DFT results

PBE+D3(BJ) gives the neutral point defect Bi(Sb) (site 4 of 5) in BiSb₅Te₉ (space group P1, no. 1) (30-atom host supercell, chemical potentials taken from the elemental phases) a formation energy E_f of -0.3 eV.